Q: What does DFT-LDA give for the orthorhombic CdPb2S3 (100) surface in Imm2 (8.4 Å film)?
A: The ionisation energy is 4.99 eV.

Task: estimate the GGA-PBEsol result for the orthorhombic MnMg2Se3 (100) surface in Imm2 (6.3 Å film) (remark: not the ground state).
Answer: ionisation energy 5.15 eV

Q: What does HSE give for a sheet of BiSeBr (remark: doubtful)?
A: The ionisation energy is 7.10 eV.

Q: What does GGA-PBEsol give for the rhombohedral Zn3Mg2S3Te2 (11-20) surface in R3m (6.1 Å film)?
A: The ionisation energy is 5.64 eV.

Q: What does GGA-PBEsol give for the orthorhombic BeCsF3 (100) surface in P212121 (9.6 Å film)?
A: The ionisation energy is 6.89 eV.

Task: estimate the MGGAC result for the trigonal BiGaCsH (11-20) surface in P3m1 (9.1 Å film).
Answer: ionisation energy 4.07 eV

Q: What does TASK give for the rhombohedral Cd3Mg2SSe4 (11-20) surface in R3m (8.4 Å film)?
A: The ionisation energy is 6.22 eV.

Task: estimate the GGA-PBEsol result for the (100) surface of Mg2CdZn2Te5 in I-4m2 (6.7 Å film).
Answer: ionisation energy 5.28 eV

Task: estimate the N12-SX result for the rhombohedral ZnMg4Se5 (11-20) surface in R3m (4.1 Å film).
Answer: ionisation energy 6.60 eV

Task: estimate the HSE result for the rhombohedral SrCsBr3 (11-20) surface in R3c (16.7 Å film).
Answer: ionisation energy 7.37 eV

Task: estimate the SCAN+rVV10 result for the (101) surface of K3OBr in P4/mbm (10.6 Å film).
Answer: ionisation energy 1.72 eV

Q: What does GGA-PBEsol give for the tetragonal UCs2O4 (100) surface in I4/mmm (8.7 Å film)?
A: The ionisation energy is 3.55 eV.

Q: What does MGGAC give for the monoclinic TiLaO3 (001) surface in C2/m (5.8 Å film)?
A: The ionisation energy is 2.89 eV.

Q: What does BEEF-vdW give for a (100) film of TlHBr2 (about 7 Å thick (on the ordered crystal's own axes), with I for the outermost Br)?
A: The ionisation energy is 6.04 eV.

Q: What does r2SCAN+rVV10 give for the orthorhombic MnCsO4 (001) surface (11.9 Å film)?
A: The ionisation energy is 7.46 eV.

Task: estimate the GGA-PBEsol result for the orthorhombic MoNiO4 (110) surface in Cmcm (14.1 Å film).
Answer: ionisation energy 4.53 eV

Task: estimate the HSE result for the cubic PtLi2H6 (111) surface in Fm-3m (11.4 Å film).
Answer: ionisation energy 6.85 eV

Q: What does optB88-vdW give for a (100) film of KAuBr3 (about 11 Å thick (on the ordered crystal's own axes))?
A: The ionisation energy is 5.53 eV.

Q: What does HSE give for the rhombohedral Al2InBAs4 (11-20) surface in R3m (9.8 Å film)?
A: The ionisation energy is 5.15 eV.

Task: estimate the vdW-DF-C09 result for the (11-20) surface of B5SbAs4 in R3m (6.9 Å film).
Answer: ionisation energy 5.23 eV

Task: estimate the HISS result for the tetragonal ZnMgS2 (110) surface in I-42d (5.9 Å film).
Answer: ionisation energy 7.15 eV

Task: estimate the HSE result for the hexagonal SnBr2 (10-10) surface in P63/m (14.3 Å film).
Answer: ionisation energy 6.75 eV

Q: What does r²SCAN give for a neutral Se vacancy (3-fold site) in a sheet of YHSe2 (32-atom cell) (remark: doubtful)?
A: The ionisation energy is 6.37 eV.

Q: What does r²SCAN give for the (110) surface of CaGaI3 in C2/m (12.9 Å film)?
A: The ionisation energy is 6.11 eV.

Q: What does r²SCAN give for the tetragonal ZnMgO2 (001) surface in I41/amd (10.6 Å film)?
A: The ionisation energy is 4.59 eV.

Q: What does DFT-LDA give for a sheet of monoclinic TaScO4 in P2/m (2 layers)?
A: The ionisation energy is 8.33 eV.

Task: estimate the r2SCAN+D3(BJ) result for the trigonal IrCuK2H6 (11-20) surface in P-3m1 (5.6 Å film).
Answer: ionisation energy 3.25 eV

Task: estimate the HISS result for the (010) surface of Cd3Zn2Se2Te3 in Imm2 (8.7 Å film).
Answer: ionisation energy 5.94 eV

Q: What does GGA-PBEsol give for the orthorhombic SnHfS3Se (110) surface in Imm2 (5.2 Å film)?
A: The ionisation energy is 5.83 eV.

Task: estimate the HSE result for the monoclinic SnPbS2 (010) surface in C2/m (16.4 Å film) (remark: doubtful: the cells may differ in a second way, such as a distortion that only some of them made, so their differences needn't come from the stated change).
Answer: ionisation energy 4.64 eV

Task: estimate the HSE result for the (010) surface of Ba6PtS5 in C2/m (20.1 Å film).
Answer: ionisation energy 4.49 eV

Task: estimate the r²SCAN result for the (100) surface of GdCrO3 in Pnma (11.0 Å film) (remark: not the ground state).
Answer: ionisation energy 4.59 eV